Computed values

## Y2TaNbO8 (Cm), V substituting for Ta, 1 in 4
HSE results
lattice parameter a: 13.36 angstrom
unit-cell edge length b: 3.993 angstrom
length of lattice vector c: 7.062 angstrom
average distance from the impurity site to the 6 nearest atoms: 1.944 angstrom
volume change per atom: -0.547 %

## Y5P4Sb (R-3m)
HSE results
remark: doubtful: it includes the strain energy of another functional's geometry
enthalpy of formation: -1.75 eV per atom

## trigonal SrBeAsH(112̄0) slab (P3m1), 9.9 Å film
r2SCAN+D3(BJ) results
ionization potential: 4.19 eV

## tetragonal Ti₁₂AgZn₃ (P4/mmm), Ga(Zn) defect (site 1 of 2), 1 in 6
PET-OMAD-S (machine-learned potential) results
substitutional energy: -0.91 eV

## orthorhombic BaAg₂HfSe₄(001) slab (I222), 8.5 Å film
rMS-RPBEl results
electron affinity χ: 3.47 eV

## cubic Cs₃CoH₆(110) slab (Fm3̄m), 9.3 Å film
HSE results
electron affinity χ: 1.42 eV

## In5N4P (R3m), (11-20) surface, 5.4 Å film
r²SCAN results
surface energy σ: 1.12 J/m2

## Mn2Rh9Cu (P4/mmm), neutral Rh vacancy (site 1 of 4), 48-atom cell, from the pure elements
MACE-MPA-0 (machine-learned potential) results
defect formation enthalpy ΔHf: 1.68 eV

## Sc4RuAg3 (P4/mmm), (110) surface, 11.5 Å film
r²SCAN results
calculated VBM–CBM gap: 0.00 eV

## hexagonal CsNiI₃(101̄0) slab (P6₃/mmc), 6.8 Å film
r²SCAN results
remark: not the ground state
net magnetic moment μ: 0.40 Bohr magnetons per atom

## BaYB12 (P4/mmm), O substituting for B (site 1 of 3), 1 in 24
HSE12s+SOC results
density of states within about 0.4 eV of the Fermi energy: 0.060 states/eV per atom

## tetragonal Mg₄Sc₃Ag (P4/mmm)
SevenNet-l3i5 (machine-learned potential) results
second-order elastic constant C44: 35.34 GPa
ν_VRH: 0.356
longitudinal acoustic velocity (polycrystalline average): 4.787 km s⁻¹
polycrystalline transverse sound velocity: 2.263 km s⁻¹
elastic Debye temperature θD: 270.8 K

## tetragonal Ca₂ScRh₇P₃ (I4̄m2), La(Ca) defect, 1 in 4
r2SCAN+SOC results
density of states within about 0.4 eV of the Fermi energy: 0.582 states/eV per atom

## tetragonal Cd₂SnSe₄ (I4̄2m), Sb(Se) defect, 1 in 20
r²SCAN results
net magnetic moment of the simulation cell (spin only): 1 μ_B
max. atomic spin moment ms: 0.387 μ_B

## tetragonal RbKMg₂Sb₂ (P4mm)
PET-OMAD-S (machine-learned potential) results
second-order elastic constant C44: 10.22 GPa
ν_VRH: 0.245
longitudinal acoustic velocity (polycrystalline average): 3.318 km s⁻¹
polycrystalline transverse sound velocity: 1.928 km s⁻¹
elastic Debye temperature θD: 200.3 K

## tetragonal CaMgSi₂P₄(100) slab (I4̄), 9.5 Å film
TASK results
electron affinity χ: 4.40 eV

## tetragonal Rb₂FeH₄ (I4/mmm)
MACE-MPA-0 (machine-learned potential) results
volume per atom: 20.9 A^3/atom

## Ge3Si3N8 (P-6), Pb substituting for Ge, 1 in 6
r²SCAN results
absorption edge at α = 10 μm⁻¹: 4.142 eV
optical reflectance for 589 nm light: 14.42 %
refractive index at 589 nm: 2.225
optical constant k at λ = 589 nm: 0.000
refractive index at 193 nm: 2.570
optical constant k at λ = 193 nm: 0.650

## monoclinic Ba₈RhAu₂Cu (P2/m), neutral V(Ba) defect (next to 2 Au and 1 Rh), 24-atom cell
GGA-PBEsol results
density of states within about 0.4 eV of the Fermi energy: 0.708 states/eV per atom

## orthorhombic AgRhGeS₄ (Imma), neutral V(Ge) defect, 28-atom cell
AM05 results
remark: doubtful: the moment doesn't fit the electron count, so bands are partly filled on this k-mesh
net magnetic moment of the simulation cell (spin only): 0.989 μ_B
max. atomic spin moment ms: 0.157 μ_B

## tetragonal NbWMo(100) slab (I4mm), 11.1 Å film
r2SCAN+SOC results
density of states within about 0.2 eV of the Fermi energy: 0.814 states/eV per atom

## orthorhombic europic fluoride (Pnma), Ti(Eu) defect, 12.5% Ti
r²SCAN results
remark: doubtful: the cell isn't fully relaxed
net magnetic moment of the simulation cell (spin only): 43 μ_B
max. atomic spin moment ms: 6.137 μ_B

## triclinic Pb₅CdSe₃Te₃ (P1), neutral V(Pb) defect (next to 5 Se and 1 Te), 24-atom cell
HSE results
calculated largest eigenvalue gap in the neighborhood of the Fermi level: 1.183 eV
calculated HOMO-LUMO gap: 0.000 eV

## trigonal AlGaN₂ (P3m1), neutral V(Ga) defect (site 2 of 2), 32-atom cell, from the pure elements
r²SCAN results
defect formation enthalpy ΔHf: 7.41 eV